Calculated properties

formula & space group & case & theory & remark & result \\
\hline
Zr$_3$Se$_4$Te$_2$ & P3m1 & neutral fluorine interstitial (F$_{\mathrm{i}}$), 36-site supercell, all Δμ = 0 relative to the elemental phases & rVV10 & - & formation energy -2.39 eV \\
TaNbO$_5$ & Pm & nitrogen substitutional on oxygen (N$_{\mathrm{O}}$) (next to 2 Ta), sublattice concentration 1/20 & PBE & - & net spin moment of the cell 1 μB; largest spin moment on one atom 0.262 μB \\
ordered Si$_{0.5}$Ge$_{0.375}$Sn$_{0.125}$ & Pm & neutral silicon vacancy (V$_{\mathrm{Si}}$) (site 3 of 4), (100) biaxial strain ε = +0.75% (indexed on the ordered crystal's axes), 32 atoms per cell, elemental reference states & PBEsol & doubtful: it includes the strain energy of another functional's geometry & formation energy 1.52 eV \\
CoAuSi2 & Pmn21 & - & PBEsol & - & volume 13.8 Å³/atom \\
SrN$_2$(110) & I4/mmm & d$_{slab}$ = 13.6 Å & r2SCAN & - & work function 1.55 eV \\
InAlO$_3$ & R3m & neutral indium vacancy (V$_{\mathrm{In}}$), periodic cell with 35 atoms & PBE+D3 & - & net spin moment of the cell 3 μB; largest spin moment on one atom 0.438 μB \\
ordered PtGe$_{0.5}$Si$_{0.5}$ & P4mm & - & PBEsol & without LO-TO splitting & highest zone-center phonon 338 cm-1 \\
Y$_2$ScGaN$_4$(11$\bar{2}$0) & R3m & d$_{slab}$ = 8.2 Å & r2SCAN & - & electron affinity 2.14 eV \\
PtS$_2$ & P$\bar{3}$m1 & atomically thin sheet, 2L & rev-vdW-DF2 & - & electron affinity 4.89 eV \\
Ru4AsP & P4mm & Ge substituting for As, 1 in 4 & r2SCAN & - & substitution energy 0.08 eV \\
HfZrV$_2$Te$_8$ & P2/m & - & PBE+D3(BJ) & - & volume 26.0 Å³/atom \\
NbPt$_2$Si$_3$ & Pmc2$_1$ & - & LDA & - & density of states within about 0.4 eV of the Fermi level 0.304 states/eV per atom \\
PbSnS2 & Amm2 & (010) surface, 10.2 Å film & PET-OMAD-S (machine-learned potential) & - & surface energy 0.47 J/m2 \\
GaAl$_5$(100) & C2/m & d$_{slab}$ = 18.1 Å & PBE+rVV10L & - & density of states within about 0.2 eV of the Fermi level 0.441 states/eV per atom \\
ordered Sn$_{0.5}$Ge$_{0.5}$O$_2$ & Pnc2 & - & rev-vdW-DF2 & - & volume 11.0 Å³/atom \\
HfSiO$_4$ & Cmmm & - & PBEsol & doubtful & lattice constant b 6.502 Å \\
Li$_2$BaTa$_2$O$_7$ & I4/mmm & neutral tantalum interstitial (Ta$_{\mathrm{i}}$), periodic cell with 24 atoms & PBEsol & - & largest shift of a host atom 2.521 Å \\
PdNi$_3$GeSi(010) & P2$_1$/m & d$_{slab}$ = 3.8 Å & LDA & - & density of states within about 0.2 eV of the Fermi level 1.008 states/eV per atom \\
Ti$_8$C$_5$ & R$\bar{3}$m & neutral carbon vacancy (V$_{\mathrm{C}}$) (site 1 of 3), C-rich limit, 26-atom supercell & PBE & doubtful: it includes the strain energy of another functional's geometry & formation energy 2.80 eV \\
RhCo2 & P-3m1 & (10-10) surface, 6.7 Å film & PBEsol & - & magnetic moment 1.26 μB/atom \\
1T-CrTe2 & P-3m1 & sheet, 2 layers & PW91 & - & work function 5.12 eV \\
ordered Sn$_{0.5}$Si$_{0.5}$O$_2$ & P$\bar{4}$2$_1$m & - & MACE-MPA-0+D3(BJ) (machine-learned potential) & - & volume 10.0 Å³/atom \\
BiAsSb$_2$S$_6$ & Cm & - & HSE06 & - & calculated band gap 1.46 eV \\
MoReS$_3$Te & P3m1 & - & PBE+D3(BJ) & - & formation energy -0.55 eV/atom \\